First-principles data

NH$_2$/H-terminated AlN(10$\bar{1}$0) (NH$_2$ on every top Al, H on every top N) with 1.1 NH$_2$ nm⁻² exchanged for Br, reaction NH2(surface) + 1/2 Br2(g) → Br(surface) + 1/2 N2(g) + H2(g), cell area 0.93 nm² by HSE06//r²SCAN+rVV10 (remark: not checked against measurements) => mean reaction energy between zero coverage and this coverage -0.39 eV
t-ZrO$_2$:Na (P42/nmc) with 6.25% Na on the cation sublattice and 4.69% charge-compensating V_O on the O sublattice, stress-free, Zr$_{30}$Na$_2$O$_{61}$ SQS supercell, one configuration by r²SCAN (remark: the same calculation in r2SCAN+rVV10 missed its lab check; the tetragonal cell has distorted in this method) => total energy relative to the ferroelectric orthorhombic phase (Pca21) -47.7 meV per formula unit
rearranged form of bare monoclinic HfO2(001), then modified (added HCl: 0.9 per nm²), recoil ejection of Hf from the surface, Hf pushed directly away from the surface along its normal, 5 Hf-O and 1 Hf-Cl bonds holding it, 1.97 Å beneath the uppermost atom, 1.06 nm² cell at 0 K by r²SCAN (remark: not checked against measurements) => energy required to fully detach neutral Hf without re-optimisation of any atomic positions 24.25 eV
shorted FeCAP made of (001)-oriented Pca21 Hf$_{0.5}$Zr$_{0.5}$O$_2$ and (111)-oriented, titanium-terminated TiN electrodes, 8 cation planes thick, ordered alloy, rock-salt TiN strained to fit the film, abrupt single-domain model, polarization counted from cubic fluorite, with Hf in place of all the outermost cations at its top interface, polarized toward the top interface, at the interface that the polarization points toward by r²SCAN+rVV10 (remark: not checked against measurements) => vertical distance between the outermost film cations and the electrode's surface plane 2.63 Å, corrugation of the electrode plane nearest the film 0.21 Å, Q$_{Bader}$/A of the electrode's nearer half 3.51 e/nm², average Bader charge per O atom in the film's outermost O layer -1.35 e, maximum height of the film's O atoms above its outermost cation plane 1.18 Å
4H-silicon carbide in P6$_3$mc, phosphorus–boron complex (PC–BC), 4H polytype, charge 0, on the C site with 4 Si at 1.89 Å and the C site with 4 Si at 1.88 to 1.90 Å, atom: Si with 2 C at 1.86 to 1.87 Å, 1 B at 1.89 Å and 1 P at 2.15 Å, 1.9 Å from the defect by r²SCAN => Si Bader charge q (ground state) 2.49 e, Si Bader charge variation ΔQ with respect to the perfect lattice -0.25 e
[Ce(C$_2$O$_4$)(H$_2$O)$_6$]²⁺(aq) ⇌ [Ce(C$_2$O$_4$)(OH)(H$_2$O)$_5$]⁺(aq) + H⁺(aq), ligand, in any protonation state: oxalate by r²SCAN-D4/SMD//B3LYP-D4 with no outer waters and a literature proton hydration energy (remark: the same calculation in ωB97M-V/SMD missed its lab check; the method's mean absolute error on like measurements is 4.0 log units) => pKa value at 25 °C -1.8
molybdenum in Im$\bar{3}$m, ordered alloy formed by replacing 1 out of every 16 Mo atoms with Cr, Mo$_{15}$Cr cell in Pm-3m, no net charge, uniaxial-stress tension in [100], other stress components zero by r²SCAN (remark: run without spin, though a magnetic state lies lower at the highest stress) => true tensile stress at 1% strain 4.12 GPa, true tensile stress at 2.5% strain 9.80 GPa, true tensile stress at 5% strain 18.0 GPa, true tensile stress at 7.5% strain 24.4 GPa, true tensile stress at 10% strain 29.0 GPa, true tensile stress at 11.2% strain 30.1 GPa
bare Si(001) slab with the (2×1) reconstruction, band of the twist of SiH2 bonded to two Ge (one mode per cell) at the reacting site after the step SiH2(g) → SiH2* (at neighbouring atoms of two dimers in one row (bare Ge and bare Ge)), simulation cell of 2.4 nm² by r²SCAN+rVV10 (remark: not checked against measurements; the product may have lower forms) => infrared intensity I$_⊥$ (per cell, field perpendicular to the surface plane) 0.0 km/mol
aqueous conversion of [Ba(C6H5O2)(H2O)8]⁺ (capped square antiprismatic, singlet, ligand bound by 1 phenolic O, protonated at phenolic O) to [Ba(C6H5O2)(H2O)6]⁺ (pentagonal bipyramidal, singlet, ligand bound by 1 phenolic O, protonated at phenolic O), balanced by liquid water; ligand, in any protonation state: catecholate by ωB97M-V/SMD//B3LYP-D4 with no outer waters (remark: not checked against measurements) => standard Gibbs energy change at 25 °C -4.5 kJ mol⁻¹
gas-phase dissociative ionization e⁻ + IrCp(vtms)(CO) → Ir(vtms)(CO)⁺ (rearranged) + Cp + 2 e⁻, vtms: vinyltrimethylsilane by B2GP-PLYP-D3(BJ)//ωB97X-D3(BJ) (remark: not checked against measurements) => minimum energy thermochemically required for the reaction at 0 K 10.94 eV
rutile stannic oxide, indium substitutional on tin (InSn), charge +1, spin 1, about C2v symmetry, nucleus: Sn with 6 O at 2.00 to 2.17 Å, 2.17 Å from the atom with the most spin, mean of 2 alike by HSE (remark: the isotropic part lacks core polarization) => principal ¹¹⁹Sn hyperfine coupling constant of smallest magnitude 56.4 MHz, ¹¹⁹Sn hyperfine A-tensor eigenvalue with the second-largest absolute value 58.5 MHz, tin-119 hyperfine tensor eigenvalue with the largest absolute value 64.3 MHz
the gas-phase insertion ScCp2Cl + SiCl2 → Sc(SiCl3)Cp2 by collision-limit rate theory on PBE0-D3(BJ)//ωB97X-D3(BJ) (remark: the same calculation in ωB97M-V missed its lab check on rates; no saddle was found, and the real rate may be far lower; may be far slower at low pressure; the bond is only partly broken in the product) => log10 rate constant (upper bound, cm3 molecule-1 s-1, 100 °C, high-P limit) -9.6, log10 rate constant (upper bound, cm3 molecule-1 s-1, 200 °C, high-P limit) -9.5, log10 rate constant (upper bound, cm3 molecule-1 s-1, 300 °C, high-P limit) -9.5, log10 rate constant (upper bound, cm3 molecule-1 s-1, 400 °C, high-P limit) -9.4
alpha-Al2O3 in R-3c, Hf on Al's site next to a vacancy of Al, charge +1, spin 3/2, about C1 symmetry, nucleus: O with 4 Al at 1.88 to 2.05 Å, 5.12 Å from the atom with the most spin by DD-PBE0 on HSE06 geometries (remark: the ground state is unsure) => ¹⁷O isotropic hyperfine coupling constant -11.3 MHz, ¹⁷O dipolar hyperfine coupling T (A∥ = a$_{iso}$ + 2T) -10.2 MHz, ¹⁷O quadrupole coupling constant -1.27 MHz, site spin magnetisation (Voronoi-cell integration) 0.173 electrons
α-cristobalite SiO$_2$(101) surface with 4.9 single silanol groups per nm², band of the O-H stretch of OH bonded to Si (one mode per cell) at the reacting site after the step Hf-O-H* + ZnEt2 → Hf-O-ZnEt* + C2H6 (earlier: HfCl4 binds at O-H and loses Cl as HCl, then H2O replaces the grafted group's Cl with OH, releasing HCl (three times)), simulation cell of 1.6 nm² by GGA-PBEsol (remark: another conformer than in r2SCAN+rVV10; the product may have lower forms) => bond length averaged over the stretching bonds 0.978 Å
hydroxylated MgO(111) surface with 13.1 bridging OH groups per nm², C atom (bonded to 2 H, C and Zn; one of 2 alike) of intact adsorbed ZnEt2, adsorbed at an areal density of 1.09/nm² by r²SCAN+rVV10 => C-H bond distance 1.10 Å, C–C bond length 1.54 Å, C-Zn bond distance 2.00 Å, height along the surface normal, measured from the adsorbate-free slab's topmost heavy atom 2.9 Å
tantalum monocarbide in Fm$\bar{3}$m by PBEsol on rescaled r²SCAN geometries (remark: not checked against measurements) => area-normalized bulk ballistic conductance G$_{bal}$/A along [001] at 300 K 0.951 ×10¹⁵ S/m²